Computed values

formula  symmetry  case  functional  mean in-plane tensile surface stress [N/m]
Zr5Mo  C2/m  (001) surface, ending in half a plane of Zr over Zr and Zr  r²SCAN  1.1
Co2LaAs2 (101) surface  I4/mmm, #139  top layer As, then Co  r²SCAN  1.8
Sc3SiSe2 (110) surface  C2/c, #15  top layer half a layer of Sc, then Se  r²SCAN  0.3
Co23B6 (111) surface  Fm-3m, #225  top layer 3 Co, then 3 Co and 3 B  r²SCAN  1.4
In4CdAs4S (11-20) surface  R3m, #160  top layer In4CdAs4S, then In4CdAs4S  r²SCAN+rVV10  0.4
MnZr6Te2 (10-10) surface  P-62m, #189  top layer Zr, then Te  r²SCAN  0.4
Ga2CuNb (001) surface  P4/mmm, #123  top layer half a layer of Ga, then NbCu  r²SCAN  1.4
potassium difluorophosphate (001) surface  Pnma, #62  top layer 2 F, then K  r²SCAN  0.2
Cu3Au-type RhMn3 (111) surface  -  top layer RhMn3, then RhMn3  r²SCAN  0.8
tantalum diantimonide (001) surface  C2/m, #12  top layer Sb, then Ta  r²SCAN  3.0
Hf3TiN2  Amm2  (010) surface, ending in Hf over HfTiN2  r²SCAN  2.2
MgPtSi  Pnma  (101) surface, ending in Mg2Si over Pt  r²SCAN  -0.2
AgPSe  Pnma  (011) surface, ending in AgP over Se  r²SCAN  1.1
LaLi3As2 (0001) surface  P-3m1, #164  top layer half a layer of Li, then Li and As  r²SCAN  0.2
Nb6O  C2/m  (001) surface, ending in half a plane of O over 2 Nb  r²SCAN  2.7
TaHf4C5 (10-11) surface  R-3m, #166  top layer half a layer of C, then Hf, C, Hf, C and Ta  r²SCAN  -0.7
WTa10 (51-1) surface  C2/m, #12  top layer WTa10, then WTa10  r²SCAN  2.8
Hf4C3O (110) surface  Cmmm, #65  top layer half a layer of CO, then 2 Hf  r²SCAN  -0.4
Ba2BiIrO6  P-1  (100) surface, ending in half a plane of Bi over O  r²SCAN  0.8
Mn3SbTe3  P63/m  (11-20) surface, ending in half a plane of Sb over Mn  r²SCAN+rVV10  1.1
PdBa2O2F2 (101) surface  I4/mmm, #139  top layer half a layer of PdO, then F  r²SCAN  0.7
CuLaTeS (010) surface  P21/c, #14  top layer La, then Te  r²SCAN  -0.6
In3Rh (111) surface  P42/mnm, #136  top layer half a layer of In, then In  r²SCAN  1.5
Fe4MnSi3 (010) surface  Amm2, #38  top layer 2 Si, then 2 Fe  r²SCAN  2.6